Computed values

B2GP-PLYP-D3(BJ)//ωB97X-D3(BJ) predicts that the gas-phase dissociation AlEt → Al + C2H5 (remark: not checked against measurements) has an energy required to break the bond at T = 0 K of 2.70 eV. rev-vdW-DF2 predicts that the band of the antisymmetric C-H stretch of CH3 bonded to Si (18 modes per cell) on Si(111) with each topmost Si atom capped by a single CH3 group (1.2 nm² supercell) has an intensity-weighted average harmonic wavenumber of 3021 cm-1.